DFT results

Q: What does MACE-MPA-0 (machine-learned potential) give for In in I4/mmm (+2.4% uniaxial strain along [100], other dimensions held) (remark: doubtful)?
A: The strain energy is 1.616 meV atom⁻¹ and the stress along the uniaxial loading direction (positive for tension) is 0.785 GPa.

Task: estimate the SevenNet-l3i5 (machine-learned potential) result for AlN3ScY in P3m1 (biaxially strained by -3% in the (0001) plane).
Answer: strain energy 26.04 meV atom⁻¹ and average in-plane normal stress (+ tensile, − compressive) -12.50 GPa

Q: What does PET-OMat-S (machine-learned potential) give for tetragonal calcium acetylide (-1.5% [110] uniaxial strain)?
A: The strain energy is 1.008 meV atom⁻¹ and the stress along the uniaxial loading direction (positive for tension) is -1.398 GPa.

Q: What does GFN1-xTB (tight binding) give for B2NP in P-4m2 (uniaxial strain ∥ [001]: +4.5%, transverse dimensions constant)?
A: The strain energy is 24.52 meV atom⁻¹ and the stress along the uniaxial loading direction (positive for tension) is 19.25 GPa.

Task: estimate the SevenNet-l3i5 (machine-learned potential) result for D022-TiGa3 in I4/mmm (+1% biaxial strain in the (001) plane).
Answer: strain energy 1.882 meV atom⁻¹ and average in-plane normal stress (+ tensile, − compressive) 1.866 GPa

Task: estimate the PBE+D3 result for alpha-quartz silicon dioxide (biaxially strained by -1.5% in the (0001) plane).
Answer: strain energy 1.653 meV atom⁻¹ and average in-plane normal stress (+ tensile, − compressive) -1.520 GPa

Task: estimate the LAK result for Li2O2Pd in Immm (-1.5% [010] uniaxial strain).
Answer: strain energy 1.178 meV atom⁻¹ and stress along the uniaxial loading direction (positive for tension) -1.532 GPa

Task: estimate the SevenNet-l3i5 (machine-learned potential) result for fluorite-type purple gold (biaxially strained by +1% in the (001) plane).
Answer: strain energy 0.919 meV atom⁻¹ and average in-plane normal stress (+ tensile, − compressive) 0.797 GPa

Task: estimate the AM05 result for AlN2Sc in R-3m (ε_biax = -2.4% in the (0001) plane, all other strains zero).
Answer: strain energy 22.86 meV atom⁻¹ and average in-plane normal stress (+ tensile, − compressive) -16.03 GPa

Q: What does PW91+SOC give for tetragonal lead titanium oxide (biaxially strained by +1.6% in the (001) plane) (remark: doubtful: it relaxed to a cell whose proportions differ from the given one's by over 8%)?
A: The strain energy is 3.372 meV atom⁻¹ and the average in-plane normal stress (+ tensile, − compressive) is 2.238 GPa.

Q: What does r2SCAN give for rock salt sodium bromide (biaxially strained by +1% in the (111) plane)?
A: The strain energy is 0.599 meV atom⁻¹ and the average in-plane normal stress (+ tensile, − compressive) is 0.426 GPa.

Task: estimate the r2SCAN result for antifluorite dipotassium telluride (biaxially strained by +2% in the (001) plane).
Answer: strain energy 2.817 meV atom⁻¹ and average in-plane normal stress (+ tensile, − compressive) 0.503 GPa

Task: estimate the PET-MAD-S 1.6 (machine-learned potential) result for B1 hafnium monocarbide (sheared by +4.5% between the [001] and [110] axes).
Answer: strain energy 12.42 meV atom⁻¹ and shearing stress 7.139 GPa

Q: What does SevenNet-0 (machine-learned potential) give for rock-salt HfN in Fm-3m (+1% biaxial strain in the (001) plane)?
A: The strain energy is 3.653 meV atom⁻¹ and the average in-plane normal stress (+ tensile, − compressive) is 4.896 GPa.

Task: estimate the PET-OMat-S (machine-learned potential) result for GaN2Sc in P3m1 (biaxially strained by +1.5% in the (0001) plane).
Answer: strain energy 3.983 meV atom⁻¹ and average in-plane normal stress (+ tensile, − compressive) 3.140 GPa

Q: What does SevenNet-0 (machine-learned potential) give for antifluorite Na2Se in Fm-3m (+1% biaxial strain in the (001) plane)?
A: The strain energy is 0.769 meV atom⁻¹ and the average in-plane normal stress (+ tensile, − compressive) is 0.447 GPa.

Task: estimate the revPBE result for half-Heusler hafnium nickel stannide (biaxially strained by +2.4% in the (001) plane).
Answer: strain energy 18.47 meV atom⁻¹ and average in-plane normal stress (+ tensile, − compressive) 5.721 GPa

Task: estimate the PET-MAD-S 1.6+D3(BJ) (machine-learned potential) result for cadmium(II) chloride in R-3m (+0.8% [11-20] uniaxial strain).
Answer: strain energy 0.250 meV atom⁻¹ and stress along the uniaxial loading direction (positive for tension) 0.387 GPa

Q: What does vdW-DF-C09 give for C2HfSi in P-4m2 (biaxially strained by +1.5% in the (001) plane)?
A: The strain energy is 4.611 meV atom⁻¹ and the average in-plane normal stress (+ tensile, − compressive) is 3.494 GPa.

Task: estimate the MEAM (force field) result for rock salt titanium monocarbide in Fm-3m (sheared by +3.38% between the [110] and [001] axes).
Answer: strain energy 4.949 meV atom⁻¹ and shearing stress 4.321 GPa

Task: estimate the PET-MAD-S 1.6 (machine-learned potential) result for B1 magnesia (sheared by +3.38% between the [001] and [110] axes).
Answer: strain energy 5.226 meV atom⁻¹ and shearing stress 5.332 GPa

Task: estimate the MACE-MPA-0 (machine-learned potential) result for NaCl-type scandium monoantimonide (ε_biax = +1% in the (110) plane, all other strains zero).
Answer: strain energy 2.451 meV atom⁻¹ and average in-plane normal stress (+ tensile, − compressive) 1.497 GPa

Task: estimate the PET-MAD-S 1.6 (machine-learned potential) result for zinc-blende ZnSe in F-43m (-1.5% biaxial strain in the (001) plane).
Answer: strain energy 2.532 meV atom⁻¹ and average in-plane normal stress (+ tensile, − compressive) -1.242 GPa

Task: estimate the PET-OMat-S (machine-learned potential) result for wurtzite gallium(III) nitride in P63mc (biaxially strained by +1.6% in the (11-20) plane).
Answer: strain energy 6.938 meV atom⁻¹ and average in-plane normal stress (+ tensile, − compressive) 5.785 GPa

Q: What does PET-MAD-S 1.6 (machine-learned potential) give for alpha-aluminium (biaxially strained by -0.75% in the (001) plane)?
A: The strain energy is 0.595 meV atom⁻¹ and the average in-plane normal stress (+ tensile, − compressive) is -0.814 GPa.

Q: What does MEAM (force field) give for rock salt niobium(IV) carbide in Fm-3m (+2.4% [110] uniaxial strain)?
A: The strain energy is 8.926 meV atom⁻¹ and the stress along the uniaxial loading direction (positive for tension) is 9.970 GPa.

Task: estimate the LDA result for cassiterite (stannic oxide) (ε_biax = -4.5% in the (001) plane, all other strains zero).
Answer: strain energy 69.56 meV atom⁻¹ and average in-plane normal stress (+ tensile, − compressive) -23.66 GPa

Task: estimate the MACE-MPA-0 (machine-learned potential) result for A7 elemental antimony (-1% [1-100] uniaxial strain) (remark: doubtful: it relaxed to a cell whose proportions differ from the given one's by over 8%).
Answer: strain energy 0.437 meV atom⁻¹ and stress along the uniaxial loading direction (positive for tension) -0.432 GPa

Q: What does GFN1-xTB (tight binding) give for zinc blende indium(III) phosphide in F-43m (-2% [111] uniaxial strain)?
A: The strain energy is 2.845 meV atom⁻¹ and the stress along the uniaxial loading direction (positive for tension) is -1.707 GPa.

Task: estimate the EAM (force field) result for L12 Co3Ta in Pm-3m (-1% [001] uniaxial strain).
Answer: strain energy 0.536 meV atom⁻¹ and stress along the uniaxial loading direction (positive for tension) -1.381 GPa

Task: estimate the PET-MAD-S 1.6 (machine-learned potential) result for zinc-blende CdS in F-43m (-2.25% biaxial strain in the (111) plane).
Answer: strain energy 7.266 meV atom⁻¹ and average in-plane normal stress (+ tensile, − compressive) -2.088 GPa

Q: What does spline MEAM (force field) give for Mo in Im-3m (+3% uniaxial strain along [111])?
A: The strain energy is 10.70 meV atom⁻¹ and the stress along the uniaxial loading direction (positive for tension) is 7.174 GPa.